DFT results

Crystal  Symmetry  System  Method  Remark  Result
SrMg3Cu  P2_1/m  (001) surface plane, d_slab = 13.7 Å  MACE-MPA-0 (machine-learned potential)  -  surface energy 0.54 J/m2
Ca8PN4  F-43m  -  v2-sregTM  doubtful: the average over energy may be far from the value at the Fermi level itself, and can even change the other way  density of states within about 0.4 eV of the Fermi level 0.197 states/eV per atom
Y4Mn3Re3Ni2Si8  I-42m  -  GGA-PBEsol  -  net moment 0.24 μB/atom
PuNTe  P4/nmm  Sb atom occupying a Te lattice site, 25% Sb doping  rVV10  -  lattice constant a 4.004 Å; mean distance from the doped site to its 18 nearest neighbours 3.676 Å; change in volume per atom 0.662 %